At the DFT-PBEsol level, MgIr2Al (Fm-3m) (on the lattice of MgIr2Si) shows a computed energy band gap of 0.0 eV. According to DFT-PBEsol, AuLiO2 (C2/c) has an electron effective mass of 0.94 m_e. At the DFT-PBEsol level, Cu (Fm-3m) shows a ρ_calc of 9.320 g/cc, a mean distance to the closest neighbouring atom of 2.520 Å, a unit-cell parameter a of 3.564 Å and a mean distance d_avg of the 12 nearest atoms from the Cu site of 2.520 Å. Experiment gives it a density of 8.96 g/cm³ (cubic, 298 K) and a = 3.6 Å (fcc, 293 K). At the DFT-PBEsol level, MnTiSr2O6 (P4/mmm) ((001)-plane biaxial strain: +0.8%) (remark: not the ground state) shows a mean atomic volume of 12 Å³/atom.